Computed values

According to r²SCAN, Ga₇La₂Ni (space group P4mm, #99) has a first-neighbor distance r(Ni–Ga) of 2.35 Å, a Ga–Ga nearest-neighbor distance of 2.48 Å and a first-neighbor distance r(La–Ga) of 3.21 Å. At the r2SCAN+rVV10 level, Ca₂N₂Sb₃Y₄ (space group I4/mmm, #139) shows a first-neighbor distance r(Y–N) of 2.36 Å, a first-neighbor distance r(Ca–N) of 2.41 Å, a first-neighbor distance r(Y–Sb) of 3.16 Å and a first-neighbor distance r(Ca–Sb) of 3.22 Å. According to r2SCAN+rVV10, AcNSb₂Sr₃ (space group Immm, #71) has a first-neighbor distance r(Ac–N) of 2.55 Å, a first-neighbor distance r(Sr–N) of 2.55 Å and a first-neighbor distance r(Sr–Sb) of 3.34 Å. At the r²SCAN level, Ir₂O₆Y (space group P3̄1m, #162) shows a first-neighbor distance r(Ir–O) of 1.98 Å and a first-neighbor distance r(Y–O) of 2.29 Å. At the r²SCAN level, CaPt₁₀Y (space group Pmmm, #47) shows a Pt–Pt nearest-neighbor distance of 2.65 Å, a first-neighbor distance r(Y–Pt) of 3.06 Å and a first-neighbor distance r(Ca–Pt) of 3.09 Å. At the r2SCAN+rVV10 level, RbOH·3H₂O (space group P2₁/c, #14) shows a first-neighbor distance r(O–H) of 0.97 Å and a first-neighbor distance r(Rb–O) of 2.85 Å. According to r²SCAN, GeMn₃ (space group Pmmn, #59) has a first-neighbor distance r(Mn–Ge) of 2.63 Å and a Mn–Mn nearest-neighbor distance of 2.64 Å. At the r2SCAN+rVV10 level, C8H5ClN2O6 (space group P-1) shows a first-neighbor distance r(C–H) of 1.08 Å, a first-neighbor distance r(C–O) of 1.21 Å, a first-neighbor distance r(O–N) of 1.22 Å, a C–C nearest-neighbor distance of 1.38 Å and a first-neighbor distance r(C–Cl) of 1.71 Å. At the r2SCAN+rVV10 level, Ag₂Cl₄Na (space group Imma, #74) shows a first-neighbor distance r(Ag–Cl) of 2.48 Å and a first-neighbor distance r(Na–Cl) of 2.66 Å. According to r²SCAN, AgCu₇ (space group Cmmm, #65) has a Cu–Cu nearest-neighbor distance of 2.49 Å and an Ag–Ag nearest-neighbor distance of 2.62 Å. At the r²SCAN level, BK₂NaO₃ (space group C2, #5) shows a first-neighbor distance r(B–O) of 1.39 Å, a first-neighbor distance r(Na–O) of 2.29 Å and a first-neighbor distance r(K–O) of 2.53 Å. At the r²SCAN level, Se₈Ti₅Tl (space group C2/m, #12) shows a first-neighbor distance r(Ti–Se) of 2.49 Å and a first-neighbor distance r(Tl–Se) of 3.48 Å. According to r2SCAN+rVV10, KMoRbS₄ (space group P2₁/m, #11) has a first-neighbor distance r(Mo–S) of 2.18 Å, a first-neighbor distance r(K–S) of 3.17 Å and a first-neighbor distance r(Rb–S) of 3.40 Å. At the r2SCAN+U+rVV10 level, Ba₂Cl₆V (space group P2₁/c, #14) shows a first-neighbor distance r(V–Cl) of 2.48 Å and a first-neighbor distance r(Ba–Cl) of 3.09 Å. At the r2SCAN+rVV10 level, C₂₈H₃₀N₄O₂S₂ (space group P1̄, #2) shows a first-neighbor distance r(H–N) of 1.03 Å, a first-neighbor distance r(C–H) of 1.08 Å, a first-neighbor distance r(C–O) of 1.24 Å, a first-neighbor distance r(C–N) of 1.34 Å, a C–C nearest-neighbor distance of 1.39 Å and a first-neighbor distance r(C–S) of 1.66 Å. According to r²SCAN, Co₆Mn₆Y (space group Immm, #71) has a Co–Co nearest-neighbor distance of 2.38 Å, a first-neighbor distance r(Mn–Co) of 2.50 Å, a Mn–Mn nearest-neighbor distance of 2.55 Å and a first-neighbor distance r(Y–Mn) of 2.95 Å.